Calculated properties

HISS + one-dimensional multiphonon theory with HSE06 coupling predicts that Cr on Hf's site in HfZrO4 (space group Pc) (net spin 1 μB at charge +1 and 2 μB at charge 0) (remark: the host also self-traps holes; such values missed their lab check badly, and real capture can be far faster) has a direct multiphonon capture cross-section at 300 K (hole capture at charge 0) of 9.7e-16 cm².
DD-r²SCAN + one-dimensional multiphonon theory with HSE06 coupling gives a complex of substitutional Ge and a native Si interstitial in elemental silicon (Si) (N↑ − N↓ equivalent to 0 μB at q = +2 and 1 μB at q = +1) (remark: one charge is never the lowest (negative U); the carrier changes its orbital on the way; such values missed their lab check badly, and real capture can be far faster) a direct multiphonon capture cross-section at 300 K (hole capture at charge +1) of 9.6e-18 cm².
DD-r²SCAN + one-dimensional multiphonon theory with HSE06 coupling gives a complex of substitutional O on the N site and the H interstitial in beta-trisilicon tetranitride (space group P6_3/m) (N site type: 3 × Si at mean 1.74 Å, spin polarization 1 μB at q = -1 and 0 μB at q = -2, metastable minimum used for q = -1) (remark: one charge is never the lowest (negative U); it has rearranged away from the named sites; the pair isn't bound at some charges; one vibration describes it poorly; such values missed their lab check badly, and real capture can be far faster) a direct multiphonon capture cross-section at 300 K (electron capture at charge -1) of 7.1e-17 cm².
HISS + one-dimensional multiphonon theory with HSE06 coupling predicts that Y on Ti's site in anatase TiO2 (space group I41/amd) (net spin 1 μB at charge 0 and 0 μB at charge -1) (remark: the same atoms are lower as another defect; the host also self-traps holes; near or past the s-wave limit, so it only shows fast capture; such values missed their lab check badly, and real capture can be far faster) has a direct multiphonon capture cross-section at 300 K (hole capture at charge -1) of 4.6e-14 cm².
HSE06 + one-dimensional multiphonon theory predicts that a complex of substitutional Ga on the Si site and substitutional Zr on the Si site in α-quartz silicon(IV) oxide (μ_tot(q = +1) = 2 μB, μ_tot(q = 0) = 1 μB, q = +1 in a metastable atomic configuration) (remark: the same atoms are lower as another defect; from an extrapolated curve; such values missed their lab check badly, and real capture can be far faster) has a direct multiphonon capture cross-section at 300 K (hole capture at charge 0) of 2.1e-17 cm², a direct multiphonon capture cross-section at 150 K (hole capture at charge 0) of 1.5e-18 cm², a direct multiphonon capture cross-section at 450 K (hole capture at charge 0) of 7.9e-17 cm², a direct multiphonon capture coefficient at 300 K (hole capture at charge 0) of 1.2e-10 cm³/s and an activation energy of the capture cross-section near 300 K (hole capture at charge 0) of 0.09 eV.
HSE06 + one-dimensional multiphonon theory gives substitutional Ru on the Ge site in argutite (germanium(IV) oxide) (N↑ − N↓ equivalent to 2 μB at q = 0 and 1 μB at q = -1) (remark: other routes probably dominate; such values missed their lab check badly, and real capture can be far faster) a direct multiphonon capture cross-section at 300 K (electron capture at charge 0) of 3.6e-23 cm², a direct multiphonon capture cross-section at 150 K (electron capture at charge 0) of 5.2e-23 cm², a direct multiphonon capture cross-section at 450 K (electron capture at charge 0) of 2.9e-23 cm², a direct multiphonon capture coefficient at 300 K (electron capture at charge 0) of 8.1e-16 cm³/s and an activation energy of the capture cross-section near 300 K (electron capture at charge 0) of -0.01 eV.
HISS + one-dimensional multiphonon theory with HSE06 coupling predicts that substitutional Pt on the Zn site in zinc monoxide (ZnO) (N↑ − N↓ equivalent to 2 μB at q = +2 and 1 μB at q = +1) (remark: the spin is unsure; such values missed their lab check badly, and real capture can be far faster) has a direct multiphonon capture cross-section at 300 K (hole capture at charge +1) of 1.8e-17 cm².
HSE06 + one-dimensional multiphonon theory gives substitutional Si on the Sn site in rutile tin(IV) oxide (space group P4_2/mnm) (N↑ − N↓ equivalent to 1 μB at q = +1 and 0 μB at q = 0) (remark: the carrier changes its orbital on the way; other routes probably dominate; such values missed their lab check badly, and real capture can be far faster) a direct multiphonon capture cross-section at 300 K (electron capture at charge +1) of 9.8e-21 cm², a direct multiphonon capture cross-section at 150 K (electron capture at charge +1) of 2.9e-21 cm², a direct multiphonon capture cross-section at 450 K (electron capture at charge +1) of 2.7e-20 cm², a direct multiphonon capture coefficient at 300 K (electron capture at charge +1) of 2.4e-13 cm³/s and an activation energy of the capture cross-section near 300 K (electron capture at charge +1) of 0.06 eV.
HISS + one-dimensional multiphonon theory with HSE06 coupling gives substitutional C on the O site in hexagonal lanthanum sesquioxide (space group P-3m1) (μ_tot(q = +5) = 1 μB, μ_tot(q = +4) = 0 μB, q = +5 in a metastable atomic configuration) (remark: it has rearranged away from the named sites; one charge is never the lowest (negative U); an unsure charge correction; the host also self-traps holes; other routes probably dominate; the repulsion is overstated; such values missed their lab check badly, and real capture can be far faster) a direct multiphonon capture cross-section at 300 K (hole capture at charge +4) of 1.3e-22 cm².
r²SCAN + one-dimensional multiphonon theory with HSE06 coupling predicts that the W interstitial in monoclinic hafnium(IV) oxide (space group P2_1/c) (N↑ − N↓ equivalent to 1 μB at q = +3 and 0 μB at q = +2) (remark: other routes probably dominate; such values missed their lab check badly, and real capture can be far faster) has a direct multiphonon capture cross-section at 300 K (electron capture at charge +3) of 8e-19 cm².
DD-r²SCAN + one-dimensional multiphonon theory with HSE06 coupling predicts that a native Al interstitial in corundum (aluminum(III) oxide) (μ_tot(q = 0) = 1 μB, μ_tot(q = -1) = 0 μB, q = 0 in a metastable atomic configuration) (remark: from an extrapolated curve; such values missed their lab check badly, and real capture can be far faster) has a direct multiphonon capture cross-section at 300 K (electron capture at charge 0) of 7.9e-15 cm².
HISS + one-dimensional multiphonon theory with HSE06 coupling gives a complex of substitutional Mg on the Ga site and a missing Ga atom in gallium mononitride (GaN) (N↑ − N↓ equivalent to 1 μB at q = +1 and 0 μB at q = 0) (remark: from an extrapolated curve; such values missed their lab check badly, and real capture can be far faster) a direct multiphonon capture cross-section at 300 K (hole capture at charge 0) of 9.3e-17 cm².
HISS + one-dimensional multiphonon theory with HSE06 coupling gives Te on O's site in bixbyite In2O3 (space group Ia-3) (net spin 0 μB at charge +2 and 1 μB at charge +1) (remark: one charge is never the lowest (negative U); from an extrapolated curve; other routes probably dominate; such values missed their lab check badly, and real capture can be far faster) a direct multiphonon capture cross-section at 300 K (electron capture at charge +2) of 4.5e-16 cm².
r²SCAN + one-dimensional multiphonon theory with HSE06 coupling predicts that Cu on Si's site in 3C-SiC (space group F-43m) (net spin 2 μB at charge -1 and 1 μB at charge -2) (remark: the spin is unsure; such values missed their lab check badly, and real capture can be far faster) has a direct multiphonon capture cross-section at 300 K (electron capture at charge -1) of 2.9e-17 cm².
HISS + one-dimensional multiphonon theory with HSE06 coupling gives Ge on Zn's site in zinc-blende ZnSe (space group F-43m) (net spin 0 μB at charge +2 and 1 μB at charge +1) (remark: other routes probably dominate; depends on where the coupling is taken; such values missed their lab check badly, and real capture can be far faster) a direct multiphonon capture cross-section at 300 K (hole capture at charge +1) of 6.5e-24 cm².
DD-r²SCAN + one-dimensional multiphonon theory with HSE06 coupling gives the N interstitial in m-zirconium(IV) oxide (μ_tot(q = +4) = 1 μB, μ_tot(q = +3) = 0 μB, q = +4 in a metastable atomic configuration) (remark: one charge is never the lowest (negative U); the host also self-traps holes; from an extrapolated curve; the repulsion is overstated; such values missed their lab check badly, and real capture can be far faster) a direct multiphonon capture cross-section at 300 K (hole capture at charge +3) of 3.6e-22 cm².